First-principles data

Within r2SCAN on HSE06 geometries, W substituting for Hf (W_{Hf}) in ordered Hf0.5Zr0.5O2 (Pc) (polar orthorhombic phase, Hf and Zr in alternate (001) planes, charge 0, spin 1, about C1 symmetry, nucleus: Hf with 7 O at 2.05 to 2.25 Å, 3.53 Å from the atom with the most spin) is found to have a Voronoi atomic spin population ρ of 0.003 electrons.